Simulation summary

- monoclinic La2 Ni1 O6 Zn1 [No. 12], neutral hydrogen in an interstitial position, 40 atoms per supercell, pure elements as reference: r2SCAN defect formation energy 0.24 eV
- Hf5Fe2Au [I4/mcm], Zr substituting for Hf (14-fold site), 1 in 20: PBEsol substitution energy 0.11 eV
- TiNbAlC [P-3m1], neutral C vacancy (next to 6 Ti), 32-atom cell, from the pure elements: PBEsol defect formation energy 3.13 eV
- Ti5AlSn2 [I4/mcm], (101) surface, 11.5 Å film: LDA work function 4.01 eV
- (100)-oriented tetragonal Ag1 Cd2 Ga1 S4 surface [No. 121], film thickness 11.5 Å: HSE12 ionization potential 7.18 eV
- (100)-oriented monoclinic Fe1 Sb1 Se1 surface [No. 14], film thickness 11.3 Å: r2SCAN surface energy 1.03 J/m²
- AuAgIn, (001) film, about 9 Å thick, with Sn for the outermost Au: r2SCAN (remark: doubtful) work function 4.12 eV
- PdAu5 [P2/m]: WC calculated band gap 0.00 eV
- CrZrTaC3 [Imm2], (010) surface, 4.5 Å film: HSE06 calculated band gap 0.00 eV
- monoclinic Ca1 Ni8 Y3 [No. 8], copper replacing nickel (site 3 of 4), on 1 of 24 sublattice sites: PBEsol density of states within about 0.4 eV of the Fermi level 0.745 states/eV per atom
- (100)-oriented tetragonal As1 Sc1 Sr1 surface [No. 139], film thickness 6.6 Å: r2SCAN+SOC calculated band gap 0.00 eV
- tetragonal Ba1 La1 Te2 [No. 123]: MS-PBEl density of states within about 0.4 eV of the Fermi level 0.508 states/eV per atom
- mullite-type Bi2Fe4O9: r2SCAN+rVV10 (remark: not the ground state) calculated widest gap near the Fermi level 0.872 eV, calculated gap between filled and empty levels 0.872 eV [lab value: optical gap = 2.13 eV (mullite-type, powder, direct transition, calcined above 873 K, diffuse reflectance)]
- hexagonal Ag6 Al4 Y1 [No. 187], gold replacing silver (11-fold site), on 1 of 18 sublattice sites: r2SCAN substitution energy -0.76 eV
- tetragonal Al1 In2 Sc3 [No. 123], neutral scandium vacancy (next to 8 In and 4 Sc), 24-site supercell: PBEsol density of states within about 0.4 eV of the Fermi level 0.754 states/eV per atom
- rhombohedral Ca1 In2 O6 Sn1 [No. 146], neutral calcium self-interstitial, 30-site supercell: evGW@r2SCAN (remark: doubtful) calculated widest gap near the Fermi level 1.777 eV
- triclinic Ba1 Cu2 O3 Sr1 [No. 2]: r2SCAN volume 19.8 Å³ per atom
- orthorhombic Ca1 Pb2 Te3 [No. 71]: r2SCAN hole mass (harmonic mean over directions) 0.183 m_e
- NaBa3Ru2O9 [P63/mmc]: PBEsol (remark: not the ground state) energy of formation -1.94 eV per atom
- ZrNbNiP [P21/m]: HSE06 density of states within about 0.4 eV of the Fermi level 0.545 states/eV per atom
- orthorhombic CuGeO3, boron replacing germanium, on 1 of 8 sublattice sites: LDA (remark: not the ground state; doubtful) net spin moment of the cell 0.000 μB, largest spin moment on one atom 0.000 μB
- orthorhombic Mo14 Nb1 Ti1 [No. 65], neutral molybdenum vacancy (site 6 of 6), 32 atoms per supercell, pure elements as reference: PET-OMAD-S (machine-learned potential) defect formation energy 3.00 eV
- orthorhombic Cr3 Ni5 [No. 65], neutral nickel vacancy (site 1 of 3), 32-site supercell: r2SCAN (remark: doubtful) density of states within about 0.4 eV of the Fermi level 1.000 states/eV per atom, spin polarisation near the Fermi level 37.27 %, net spin moment of the cell 26.64 μB, largest spin moment on one atom 2.907 μB
- trigonal Ir1 Sn1 [No. 164], arsenic replacing tin, on 1 of 18 sublattice sites: HSE06 density of states within about 0.4 eV of the Fermi level 0.297 states/eV per atom
- monoclinic Mn1 S2 [No. 6], neutral hydrogen in an interstitial position, 24-atom cell, Mn-rich growth conditions: r2SCAN+rVV10 (remark: doubtful) defect formation energy 0.34 eV
- tetragonal Cd2 Hg1 Mg1 Se4 [No. 121]: PBEsol mean electron mass 0.07 electron masses
- (101)-oriented tetragonal Rh2 Y1 Zn2 surface [No. 127], film thickness 11.2 Å: r2SCAN+D3(BJ)-ATM (remark: doubtful: the cell, or its vacuum, may be too small for this result) surface energy 1.40 J/m²
- Mg4Pt5Al [P4/mmm], Ga substituting for Al, 1 in 4: r2SCAN lattice constant a 2.956 Å, lattice constant c 17.49 Å, mean distance from the doped site to its 12 nearest neighbours 2.729 Å, change in volume per atom 0.123 %
- orthorhombic Al4 As1 In1 P2 Sb2 [No. 44]: PBEsol volume 25.2 Å³ per atom
- CaIn3Bi2 [C2/c], (001) surface, 17.9 Å film: HSE06 calculated band gap 0.00 eV
- monoclinic In5 K1 S8 [No. 12], neutral indium vacancy (site 1 of 3), 28-site supercell: r2SCAN calculated widest gap near the Fermi level 1.122 eV, calculated gap between filled and empty levels 0.000 eV
- tetragonal La3 Sc1 Zn4 [No. 123]: PET-MAD-S 1.6 (machine-learned potential) elastic constant C44 23.72 GPa, Poisson's ratio (Hill average) 0.344, longitudinal speed of sound in a polycrystal 3.408 km/s, transverse speed of sound in a polycrystal 1.661 km/s, elastic Debye temperature 192.5 K